{"formula": "C_i defect in an MIM stack, Ru(0001)/a-Al2O3/Ru(0001)", "case": "interface #1, 1.1 Å from the electrode's outermost atomic layer, 10.5×10¹³/cm²", "xc": "PBEsol", "remark": "one site in one model; only its sign was checked against measurements", "electron Schottky barrier shift (positive if the effective work function rises) [eV]": 0.04}